DFT results

At the DFT (r2SCAN) level, chalcopyrite ZnSiAs2 (I-42d) shows an electronic permittivity by r2SCAN of 10.98. When ZnSiAs2 (I-42d) is measured, the electronic permittivity is 10.475 (along c).